Simulation summary

Task: estimate the transition-state theory on rev-vdW-DF2//r2SCAN+rVV10 result for MoCl5 adsorbed on θ-TaN(0001), with a full layer of NH in the places of the next N (surface cell area 0.89 nm², p = 10 Pa) (remark: not checked against measurements; crowded by its periodic images; includes a change of the surface's moments; its electronic state is in doubt; the adsorbed molecule is an ion).
Answer: log10(equilibrium coverage) of the molecularly adsorbed species at 250 °C, as a fraction of sites and with reactions neglected -0.1